{"compound": "MgRuGa", "space_group": "Pmmm", "system": "ε_biax = +0.8% in the (100) plane", "method": "r2SCAN+rVV10", "density of states N(E) averaged over approximately EF ± 0.2 eV [states/eV per atom]": 0.608, "mean carrier speed at the Fermi energy [10⁵ m/s]": 4.499, "strain energy Es [meV atom⁻¹]": 0.974, "avg. in-plane stress (+ = tension) [GPa]": 0.966}
{"compound": "Ba2BO3Br", "space_group": "P321", "method": "PBEsol", "heat of formation [eV/atom]": -2.71}
{"compound": "Mg4ZnS3Se2", "space_group": "Cm", "method": "PBEsol", "V/N [Å³ per atom]": 23.2}
{"compound": "Ba2LuO3Br", "space_group": "P4/nmm", "method": "HSE06", "calculated energy band gap [eV]": 4.88}
{"compound": "K4OI2", "space_group": "I4/mmm", "method": "r²SCAN", "remark": "without LO-TO splitting", "highest-frequency Γ mode without LO–TO splitting [cm⁻¹]": 289}
{"compound": "RuCoNiAl3", "space_group": "P4mm", "system": "+2% biaxial strain in the (110) plane, other dimensions held", "method": "HSE03", "calculated energy band gap [eV]": 0.00}
{"compound": "zinc-blende CdSe", "space_group": "F-43m", "system": "-3% uniaxial strain along [111]", "experiment": "unstrained CdSe (zincblende, F-43m): band gap = 1.7 eV (300 K)", "method": "MN15", "calculated energy band gap [eV]": 2.40}
{"compound": "InCuSnS3", "space_group": "P2_1/m", "method": "PBEsol", "conduction-band effective mass [m0]": 0.74}
{"compound": "MgHgSi2As4", "space_group": "I-4", "method": "r²SCAN", "heat of formation [eV/atom]": -0.24}
{"compound": "CrGa2Te4", "space_group": "P-3m1", "method": "rVV10", "heat of formation [eV/atom]": -0.21}
{"compound": "InGa3PSb3", "space_group": "Pmm2", "method": "LDA", "heat of formation [eV/atom]": -0.14}
{"compound": "Ni6FeSb", "space_group": "Cmmm", "method": "HSE06", "remark": "doubtful", "V/N [Å³ per atom]": 12.2}